Calculated properties

AlN(0001), with three F for every four top Al atoms, etch step *AlF + HF(g) → *AlF-F + H (on 1 N) (HF splitting its H-F bond), reactant geometry around one N of the site: r(N-Al) = 1.91, 1.91, 1.91, 1.91 Å, in-plane cell area 1.00 nm²
functional: rev-vdW-DF2//r2SCAN+rVV10
remark: not checked against measurements; a higher saddle may lie on the way; the polar slab has an unscreened field; the saddle covers only a later part of the step
reaction barrier measured from the adsorbed initial state: 1.15 eV
ETS (relative to separated reactants): -0.15 eV

H-saturated Ge(100)-(2×1) dimer surface, one H per dimer atom, reaction Ge-H* + Hf(NMe2)4 → Ge-NMe2* + HfH(NMe2)3 (ligand's swap with surface hydrogen), in-plane supercell area 1.28 nm²
functional: r2SCAN+rVV10
remark: not checked against measurements; a lower path may exist
activation energy with respect to the adsorbed reactant: 0.95 eV
TS energy vs. separated reactants: 0.26 eV
reverse reaction barrier relative to the adsorbed product state: 0.18 eV
overall barrier height, largest energy difference between any state and a later, higher one, counting desorption: 1.58 eV

α-cristobalite SiO2(101) surface with a coverage of 4.9 F/nm², etch step (*O)3SiF + ClF3(g) → (*O)2SiF2 + *OClF2 (ClF3 breaking the Si-O back bond), A_cell = 1.63 nm²
functional: HSE06-D3(BJ)//r2SCAN+rVV10 with a ωB97M-V cluster correction
remark: r2SCAN+rVV10 missed its lab check on barriers; a lower path may exist
reaction barrier measured from the adsorbed initial state: 1.03 eV
ETS (relative to separated reactants): 0.80 eV
overall forward barrier (maximum energy rise between any two states in reaction order): 1.03 eV

hydrogenated amorphous silicon carbonitride (SiCN:H) with 39% H (modelled as Si36N22C28H54), reaction Si-N + H2S → Si-SH + H-N of one molecule with one Si-N bond, at the bond with the lowest transition state found
functional: r2SCAN on r2SCAN+rVV10 geometries
remark: barely checked against measurements; the glass is a bond-switching model; probably about 0.2 eV too low, to judge by coupled cluster on molecules; not counting bonds whose product is barely a minimum; the attacked bond doesn't fully break; a higher saddle may lie on the way
barrier height from the molecule's lowest-energy configuration adjacent to the bond: 0.60 eV

chlorine-passivated silicon (001) surface with 2×1 periodicity, reaction AsH3(g) + Cl* → AsH2* + HCl(g) (exchange with a surface group; the two bonds swap partners) at a surface Ge atom next to Ge, in-plane supercell area 2.36 nm²
functional: RPBE//r2SCAN+rVV10
remark: not checked against measurements
activation energy with respect to the adsorbed reactant: 1.57 eV
TS energy vs. separated reactants: 1.64 eV
reverse reaction barrier relative to the adsorbed product state: 0.57 eV

ZrF4(100) in the β phase, ligand transfer F* + Al(CH3)3 → CH3* + AlF(CH3)2, which hands CH3 to a top Zr atom (originally bonded to 6 F), 1.54 nm² slab cell
functional: r2SCAN+rVV10
remark: this method missed its lab check on barriers; a higher saddle may lie on the way; a lower path may exist
reaction barrier with respect to the adsorbed reactant: 0.18 eV
ETS relative to the separated reactants: -1.22 eV
activation energy of the reverse reaction, measured from the adsorbed products: 0.49 eV
maximum energy climb along the path through desorption, from any state to a later one: 1.96 eV

otherwise clean Si0.75Ge0.25(001)-(2×1) coherently strained to Si (−1.0% strain), reaction Cl* + H* → HCl(g) (recombinative desorption) at the two atoms of one dimer (Si-Cl and Ge-H), in-plane supercell area 2.36 nm²
functional: HSE06-D3(BJ)//r2SCAN+rVV10
remark: r2SCAN+rVV10 missed its lab check on barriers; no saddle was found; one random arrangement of the alloy
reaction barrier: 2.38 eV
overall barrier height, largest energy difference between any state and a later, higher one, counting desorption: 2.38 eV

amorphous InGaZnO4 with a surface OH concentration of 6.9 per nm², reaction O-H* + O-SiH(NMe2)2* → (O)2SiH(NMe2)* + HNMe2 (later ligand exchange; following O-H* + SiH(NMe2)3 → O-SiH(NMe2)2* + HNMe2; the grafted Si is bonded to one O of the surface), in-plane supercell area 1.16 nm²
functional: HSE06-D3(BJ)//r2SCAN+rVV10
remark: r2SCAN+rVV10 missed its lab check on barriers; may be largely strain; one patch of a glass that a learned potential made
reaction barrier: 1.31 eV
reverse reaction barrier relative to the adsorbed product state: 0.72 eV
overall barrier height, largest energy difference between any state and a later, higher one, counting desorption: 1.31 eV

clean Ge(001)-(2×1) surface, reaction SiH4(g) → SiH3* + H* (dissociative adsorption; SiH3 goes to the Sn atom and H to the Ge atom) at neighbouring atoms of two dimers in one row (bare Ge and bare Sn), in-plane supercell area 2.56 nm²
functional: rev-vdW-DF2//r2SCAN+rVV10
remark: r2SCAN+rVV10 missed its lab check on barriers
activation energy with respect to the adsorbed reactant: 0.74 eV
TS energy vs. separated reactants: 0.46 eV
backward reaction barrier: 1.09 eV
max(Ej − Ei) over all states i and later states j of the reaction path: 0.74 eV

H-covered In0.5Ga0.5P(001), 2×2 reconstructed, reaction Al(CH3)3(g) + H* → Al(CH3)2* + CH4(g) (exchange with a surface group; the molecule's C atom bonds to the surface group's H atom, and the rest of the molecule stays on the surface) at a surface P atom, one H per dimer, 1.28 nm² cell
functional: ωB97M-V//r2SCAN+rVV10
remark: not checked against measurements; one random arrangement of the alloy
activation energy with respect to the adsorbed reactant: 1.17 eV
TS energy vs. separated reactants: -0.01 eV
reverse reaction barrier relative to the adsorbed product state: 1.18 eV

otherwise H-covered Si(001)-2×1 with rebonded SB steps, reaction Ge2H6(g) → GeH3* + GeH3* (dissociative adsorption) at the two atoms of the upper terrace's last dimer (bare Si and bare Si), 4.73 nm² cell
functional: r2SCAN+rVV10
remark: this method missed its lab check on barriers
activation energy with respect to the adsorbed reactant: 0.51 eV
TS energy vs. separated reactants: 0.14 eV
max(Ej − Ei) over all states i and later states j of the reaction path: 0.51 eV

β-Si3N4(0001) with 6.0 NH2 and 6.0 NH per nm², reaction N-Ta(NtBu)(NEt2)2* + NH3 → N-Ta(NtBu)(NH2)(NEt2)* + HNEt2 (co-reactant's ligand exchange; following N-H* + Ta(NtBu)(NEt2)3 → N-Ta(NtBu)(NEt2)2* + HNEt2; the grafted Ta is bonded to one NH of the surface), 1.50 nm² cell
functional: rev-vdW-DF2//r2SCAN+rVV10
remark: r2SCAN+rVV10 missed its lab check on barriers
activation energy with respect to the adsorbed reactant: 1.01 eV
TS energy vs. separated reactants: 0.52 eV
reverse reaction barrier relative to the adsorbed product state: 0.34 eV
overall barrier height, largest energy difference between any state and a later, higher one, counting desorption: 1.01 eV

otherwise H-covered Si(001)-2×1, with one Ga atom in the nearest like top site that isn't bonded to the site, reaction Cl* + H* → HCl(g) (recombinative desorption) at the two atoms of one dimer (Si-Cl and Si-H), no H on Ga, 2.36 nm² cell
functional: r2SCAN+rVV10
remark: this method missed its lab check on barriers; the saddle may be that of another motion
reaction barrier: 2.81 eV
reverse reaction barrier relative to the adsorbed product state: 0.02 eV
overall barrier height, largest energy difference between any state and a later, higher one, counting desorption: 3.03 eV

bare WC(0001), ending in W, etch step CH3F(g) → CH2 (on 3 W) + F (on 1 W) + H (on 3 W) (CH3F breaking its C-F bond), 0.88 nm² cell
functional: r2SCAN+rVV10
remark: not checked against measurements; the saddle may be that of another motion
reaction barrier with respect to the adsorbed reactant: 0.86 eV
ETS relative to the separated reactants: 0.39 eV
backward reaction barrier: 3.29 eV
largest cumulative energy rise between any state and a later one on the reaction pathway: 0.86 eV

otherwise hydrogen-covered (0001) face of 4H-SiC with bilayer steps, reaction SiH3CH3(g) → SiH2CH3* + H* (dissociative adsorption; SiH2CH3 goes to the C atom and H to the Si atom) at an atom of a step's edge and a top atom bonded to it (bare C and bare Si), in-plane supercell area 2.62 nm²
functional: r2SCAN+rVV10
remark: this method missed its lab check on barriers
activation energy with respect to the adsorbed reactant: 0.27 eV
TS energy vs. separated reactants: -0.40 eV
backward reaction barrier: 2.24 eV

Cu2O(100) with a bridging OH density of 5.6 nm⁻², as a model of the native oxide on Cu, reaction [C4H9S]* + Ru(EtCp)2 → EtCp* + [C4H9S]Ru(EtCp) (Ru(EtCp)2 = bis(ethylcyclopentadienyl)ruthenium) at a full inhibitor layer of butanethiol (bound by BuSH + OH* → C4H9S* + H2O; 5.6 per nm²), in-plane cell area 1.43 nm²
functional: r2SCAN+rVV10
remark: not checked against measurements; a surface atom is drawn up, over an unknown barrier; an inhibitor lifts off the surface, over an unknown barrier; crowded by its periodic images; from a constrained structure, not a true saddle
energy barrier with respect to the adsorbed state: 6.20 eV

amorphous Si2N2O with 1.7 NH2, 3.4 OH and 3.4 NH per nm², etch step (*NH)2(*O)SiF + HF(g) + H2O(g) → (*NH)2SiF2 + *OH + H2O(g) (HF breaking the Si-O back bond, with H2O as the proton's relay), at the Si that starts bonded to F at 1.59, O at 1.64, N at 1.69 and N at 1.71 Å, whose 1.64 Å bond breaks, 1.18 nm² cell
functional: rev-vdW-DF2//r2SCAN+rVV10
remark: r2SCAN+rVV10 missed its lab check on barriers; a lower path may exist; its edge-sharing tetrahedra may be unusually reactive; one patch of a glass that a learned potential made; one site of one small amorphous model; the surface is metastable, as it has a lower form
reaction barrier measured from the adsorbed initial state: 1.83 eV
ETS (relative to separated reactants): 0.67 eV
activation energy of the reverse reaction starting from the adsorbed products: 1.92 eV

H-covered GaN(0001), reaction H* + H* → H2(g) (recombinative desorption) at two neighbouring top atoms (Sc-H and Ga-H), H on three top atoms in four, 1.05 nm² cell
functional: RPBE//r2SCAN+rVV10
remark: r2SCAN+rVV10 missed its lab check on barriers
reaction barrier: 0.86 eV
reverse reaction barrier relative to the adsorbed product state: 0.38 eV
overall barrier height, largest energy difference between any state and a later, higher one, counting desorption: 0.86 eV

hydroxylated m-ZrO2(-111) with 4.5 bridging OH/nm², reaction C6H11O* + H* → C6H12O at a full inhibitor layer of 3-hexyne (bound by hexyne + H* → C6H11*; 3.0 per nm²), in-plane cell area 1.33 nm²
functional: optB88-vdW//r2SCAN+rVV10
remark: r2SCAN+rVV10 missed its lab check on layers' densities and losses
activation energy barrier: 1.13 eV
reaction energy excluding product desorption: 0.96 eV
reaction energy to the separated products: 2.31 eV
gaseous product desorption energy: 1.36 eV

amorphous Si4O5N2 network, reaction Si-N + H2O → Si-OH + H-N of one molecule with one Si-N bond, at the bond with the lowest TS energy found
functional: r2SCAN+rVV10
remark: barely checked against measurements; a learned potential made the glass; probably about 0.2 eV too low, to judge by coupled cluster on molecules; the attacked bond doesn't fully break
barrier height from the molecule's lowest-energy configuration adjacent to the bond: 0.60 eV

fluorinated monoclinic HfO2(-111), with 18.3 F per nm², ligand transfer F* + Ga(NMe2)3 → NMe2* + GaF(NMe2)2, which hands NMe2 to a top Hf atom (originally bonded to 5 F and 3 O), 1.31 nm² cell
functional: RPBE//r2SCAN+rVV10
remark: r2SCAN+rVV10 missed its lab check on barriers; a higher saddle may lie on the way; a lower path may exist; the starting site has a lower form; the surface is metastable, as it has a lower form
reaction barrier with respect to the adsorbed reactant: -0.22 eV
ETS relative to the separated reactants: 0.42 eV
activation energy of the reverse reaction, measured from the adsorbed products: 0.87 eV
maximum energy climb along the path through desorption, from any state to a later one: 1.02 eV

amorphous GeS2, reaction Ge-S + H2O → Ge-OH + H-S of one molecule with one Ge-S bond, at the bond with the lowest transition state found
functional: rev-vdW-DF2 on r2SCAN+rVV10 geometries
remark: barely checked against measurements; a learned potential made the glass; probably about 0.2 eV too low, to judge by coupled cluster on molecules; the attacked bond doesn't fully break
barrier height from the molecule's lowest-energy configuration adjacent to the bond: 1.04 eV

bare (100) face of TiN, reaction MoO2Cl2 → MoO2Cl* + Cl* at a full inhibitor layer of thiophene (bound by thiophene → C4H3S* + ½ H2; 3.9 per nm²), less one molecule per cell,, in-plane cell area 1.78 nm²
functional: r2SCAN+rVV10
remark: not checked against measurements; the inhibitors move aside, over an unknown barrier
energy barrier with respect to the adsorbed state: 0.80 eV

GaF3(01-12) at its fivefold site, ligand transfer F* + SiCl2(CH3)2 → Cl* + SiFCl(CH3)2, which hands Cl to a top Ga atom (originally bonded to 5 F), 2.01 nm² cell
functional: rev-vdW-DF2//r2SCAN+rVV10
remark: r2SCAN+rVV10 missed its lab check on barriers
reaction barrier with respect to the adsorbed reactant: 0.48 eV
ETS relative to the separated reactants: -0.42 eV
activation energy of the reverse reaction, measured from the adsorbed products: 0.88 eV

Nb(110) whose terrace holds 4.9 Cl atoms per nm², etch step *NbOCl2 + *Cl → NbOCl3(g) (the Nb is an adatom, and takes Cl from the terrace), 1.23 nm² slab cell
functional: RPBE//r2SCAN+rVV10
remark: not checked against measurements; the initial surface has a lower form
activation energy Ea: 0.16 eV

bare Mo(110), reaction MoCl5 → MoCl4* + Cl* at a full inhibitor layer of methanesulfonic acid (bound by MeSO3H → CH3SO3* + ½ H2; 5.9 per nm²), 1.54 nm² cell
functional: rev-vdW-DF2//r2SCAN+rVV10
remark: not checked against measurements; the adsorbed precursor is ionized, so this holds only at about one per cell; the inhibitors move aside, over an unknown barrier
energy barrier with respect to the adsorbed state: 2.96 eV

hydroxylated anatase TiO2(001), with 4.7 terminal OH per nm², etch step *Ti + *OH + HF(g) + NH3(g) → *Ti-F + H2O(g) + NH3(g) (HF turning OH into H2O, with NH3 as the proton's relay), 1.28 nm² slab cell
functional: RPBE//r2SCAN+rVV10
remark: not checked against measurements; a barrierless path may exist; a higher saddle may lie on the way; the saddle covers only a later part of the step
activation energy referenced to the starting configuration of the path: 0.01 eV
ETS relative to the separated reactants: -0.54 eV
maximum energy climb along the path through desorption, from any state to a later one: 0.09 eV

fluorosilicate glass (SiOF) with 7% F (modelled as Si36F8O68), reaction Si-O + H2 → Si-H + H-O of one molecule with one Si-O bond, at the bond with the lowest transition state found
functional: rev-vdW-DF2 on r2SCAN+rVV10 geometries
remark: barely checked against measurements; the glass is a bond-switching model; probably about 0.2 eV too low, to judge by coupled cluster on molecules
barrier height from the molecule's lowest-energy configuration adjacent to the bond: 2.08 eV

pristine W(110), reaction C5H14NSi* + H2O → SiMe3(NMe2) + OH* at a full inhibitor layer of (dimethylamino)trimethylsilane (bound by SiMe3(NMe2) → SiC5H14N* + ½ H2; 2.0 per nm²), in-plane cell area 1.48 nm²
functional: r2SCAN+rVV10
remark: this method missed its lab check on layers' densities and losses
energy barrier with respect to the adsorbed state: 0.61 eV
apparent activation energy relative to the separated reactants: 0.29 eV
ΔE_rxn (separated reactants → adsorbed products): -0.66 eV
ΔE_rxn (separated reactants → separated products): 0.43 eV
ΔEr for non-interacting reactants going to non-interacting products, with the surface annealed: 0.10 eV
gaseous product desorption energy: 1.09 eV

amorphous Ta2O5 with 4.7 OH per nm², reaction OH* + aniline → NHPh* + H2O, 1.27 nm² cell
functional: ωB97M-V//r2SCAN+rVV10
remark: r2SCAN+rVV10 missed its lab check on barriers; one patch of a glass that a learned potential made; the slab has a lower form
energy barrier with respect to the adsorbed state: 1.51 eV
apparent activation energy relative to the separated reactants: -0.08 eV

amorphous Al2O3 with an OH density of 7.2 per nm², holding the product of O-H* + WF6 → O-WF5* + HF, reaction WF5* + H2 → WHF4* + HF, in-plane cell area 1.11 nm²
functional: HSE06-D3(BJ)//r2SCAN+rVV10
remark: not checked against measurements; one patch of a glass that a learned potential made; the precursor's own reaction is doubtful; the slab has a lower form
energy barrier with respect to the adsorbed state: 1.73 eV
apparent activation energy relative to the separated reactants: 1.58 eV
ΔE_rxn (separated reactants → adsorbed products): 0.51 eV
ΔE_rxn (separated reactants → separated products): 1.33 eV
gaseous product desorption energy: 0.82 eV

clean Si(001)-2×1, with one P atom in the nearest like top site that isn't bonded to the site, reaction GeH4(g) → GeH3* + H* (dissociative adsorption) at the two atoms of one dimer (bare Si and bare Si), 2.36 nm² cell
functional: RPBE//r2SCAN+rVV10
remark: r2SCAN+rVV10 missed its lab check on barriers
activation energy with respect to the adsorbed reactant: 0.35 eV
TS energy vs. separated reactants: 0.34 eV
backward reaction barrier: 2.20 eV